At the r2SCAN+SOC level, a neutral C-site vacancy in Ti2RhC (space group R-3m, #166) (28-atom cell) shows a density of states N(E) averaged over approximately EF ± 0.4 eV of 0.689 states/eV per atom.